DFT results

| compound | symmetry | functional | G_VRH [GPa] | Hill-averaged Young's modulus [GPa] | C11 [GPa] | C12 [GPa] | C13 [GPa] | C33 [GPa] |
|---|---|---|---|---|---|---|---|---|
| TiMo3 | P4/mmm | PET-OMAD-S (machine-learned potential) | 59.05 | 162.2 | 285.7 | 198.5 | 151.9 | 338.2 |